First-principles data

Crystal	Space group	Case	Theory	Remark	C<sub>Q</sub>(⁹¹Zr) [MHz]
monoclinic ZrO2	P21/c	Cl on O's site, charge 0, spin 1/2, on the O site with 3 Zr at a mean 2.09 Å, about C1 symmetry, nucleus: Zr with 6 O at 2.10 to 2.27 Å and 1 Cl at 2.44 Å, with the most spin	r²SCAN on HSE06 geometries	not checked against measurements	-22.5